Formula & Symmetry & System & Theory & Remark & Formation energy from the elements [eV atom⁻¹] & experiment \\
\hline
NbTaNaKO$_6$ & No. 47 & - & RPA@r2SCAN & - & -2.8 & - \\
TaW7 & Pm-3 & - & SevenNet-0 (machine-learned potential) & - & -0.1 & - \\
InAlSb2 & Cm & - & MACE-MPA-0 (machine-learned potential) & - & 0.0 & - \\
Zn$_2$HgMgTe$_2$Se$_2$ & No. 5 & - & LDA & doubtful: it includes the strain energy of another functional's geometry & -0.5 & - \\
hafnium niobium titanium carbide HfNbTi$_3$C$_5$ & No. 107 & - & r2SCAN & - & -1.0 & - \\
MoTaS$_2$Se$_2$ & No. 10 & isolated sheet, 1 layer & PET-MAD-S 1.6 (machine-learned potential) & doubtful: it includes the strain energy of another functional's geometry & -1.0 & - \\
Pt-Ni-Ga compound Pt$_2$Ni$_8$Ga & No. 12 & - & MACE-MPA-0 (machine-learned potential) & - & -0.1 & - \\
Au-Cu compound Au$_5$Cu$_2$ & No. 15 & - & PBEsol & - & 0.0 & - \\
Mg-Ga compound Mg$_2$Ga & No. 194 & - & PET-MAD-S 1.6 (machine-learned potential) & - & -0.1 & Mg2Ga (P-62c): formation enthalpy = -27.2 kJ/mol (derived from measured fusion and liquid mixing enthalpies, fusion and mixing calorimetry) \\
In3Se4 & C2/m & - & PBEsol & - & -0.5 & - \\
ordered GaSe$_{0.25}$S$_{0.75}$ & No. 12 & - & rVV10 & - & -0.7 & - \\
Ca-Ni-Ga compound Ca$_3$Ni$_2$Ga$_4$ & No. 12 & - & HSE06 & doubtful: it includes the strain energy of another functional's geometry & -0.4 & - \\
Sn4GeS5Se5 & Cm & - & r2SCAN+rVV10 & - & -0.4 & - \\
SnS2 & Fd-3m & - & PBEsol & - & -0.4 & SnS2 (berndtite, P-3m1): formation enthalpy = -40 kcal/mol, or -0.578 eV/atom \\
Hf-Zr-In compound Hf$_2$ZrIn$_4$ & No. 127 & - & PBEsol & - & -0.1 & - \\
In4TeS & C2/m & - & PBEsol & - & -0.2 & - \\
Cd5S4Se & I-4 & - & PBEsol & - & -0.6 & - \\
silver zinc aluminum selenide AgZn$_2$AlSe$_4$ & No. 121 & - & vdW-DF-cx & doubtful: it includes the strain energy of another functional's geometry & -0.6 & - \\
SrIn2O4 & Fd-3m & - & LDA & doubtful: it includes the strain energy of another functional's geometry & -2.2 & - \\
ordered Sn$_{0.5}$Si$_{0.5}$ & No. 4 & - & r2SCAN & - & 0.3 & - \\
yttrium fluoride & No. 165 & - & AM05 & doubtful: it includes the strain energy of another functional's geometry & -4.2 & YF3 (Pnma): formation enthalpy = -1718.8 kJ/mol, or -4.4535 eV/atom (298 K) \\
BiLuYSbO$_8$ & No. 5 & - & PBEsol & - & -2.2 & - \\
BaGa2B2O7 & R32 & - & MACE-MPA-0+D3(BJ) (machine-learned potential) & - & -2.5 & - \\
Na$_2$H$_4$InO$_4$Cl & No. 129 & - & PBEsol+D3(BJ) & doubtful: it includes the strain energy of another functional's geometry & -1.4 & - \\
Mn-Cu-Ga compound MnCuGa & No. 189 & - & r2SCAN+rVV10 & doubtful: it includes the strain energy of another functional's geometry & -0.2 & - \\
cadmium mercury telluride CdHg$_2$Te$_3$ & No. 25 & - & HSE06 & - & -0.4 & - \\
Zr2PbC & P63/mmc & - & vdW-DF3-opt1 & doubtful: it includes the strain energy of another functional's geometry & -0.8 & - \\
Hf-Ti-Cu-Ga compound HfTi$_2$Cu$_3$Ga$_3$ & No. 38 & - & PBEsol & - & -0.4 & - \\
MgCa$_4$Te$_4$S & No. 71 & - & optB88-vdW & - & -1.8 & - \\
Sr-Mg-Ag compound Sr$_2$Mg$_5$Ag$_5$ & No. 47 & - & PBEsol & - & -0.2 & - \\
Pt6Ag3AuCu4 & P1 & - & HSE06 & doubtful: it includes the strain energy of another functional's geometry & -0.1 & - \\
tin zinc oxide Sn$_3$ZnO$_4$ & No. 38 & - & r2SCAN+D3(BJ) & - & -1.3 & - \\